First-principles data

crystal & space group & case & method & remark & result \\
\hline
Sc2CdGa3 & P3m1, No. 156 & - & SOGGA & - & density of states N(E) averaged over approximately E_F ± 0.2 eV 0.415 states/eV per atom \\
Cr2PdNi3P3 & Amm2, No. 38 & - & TPSS & doubtful: it includes the strain energy of another functional's geometry & ΔE_mix vs. P-62m PdNiP and P-62m CrNiP -14.63 meV/atom \\
Ga4BAs5 & I-4m2, No. 119 & - & r2SCAN & - & calculated smallest valence-to-conduction band gap at the same k-point 0.792 eV \\
CaLa2Zn3 & P4/mmm, No. 123 & - & PET-MAD-S 1.6 (machine-learned potential) & - & bulk modulus B 40 GPa \\
YScO4 & Cm, No. 8 & at 6 GPa & vdW-DF-C09 & - & average volume per atom 11.2 Å3/atom \\
Nb4Pt & R-3m, No. 166 & - & r2SCAN & - & density of states N(E) averaged over approximately E_F ± 0.2 eV 1.008 states/eV per atom \\
La2Sc3In2N7 & R3m, No. 160 & on the lattice of Y2Sc3In2N7 & PBEsol & doubtful & static dielectric constant κ 66.1 \\
MgCd2ZnSO3 & Pm, No. 6 & - & r2SCAN & - & hole effective mass m_h* harmonically averaged over directions 0.523 m0; highest zone-center phonon frequency of the computed cell 534.2 cm-1; ΔE_mix vs. Pm MgCd2ZnO4 and Pm MgCd2ZnS4 -0.233 meV/atom \\